Compound, Case, Theory, N(E) within ~0.2 eV of EF [states/eV per atom]
CaRuSn, "(100)-cut slab, about 9 Å thick (on the ordered crystal's own axes), with Y for the outermost Ca", rev-vdW-DF2, 0.707